Compound  Space group  Theory  Calculated bandgap energy [eV]
monoclinic Hf₂Ta₃  C2/m, no. 12  r²SCAN+rVV10+SOC  0.00
rhombohedral Ba₃CaSr₄Cd₈  R3m, no. 160  HSE06  0.00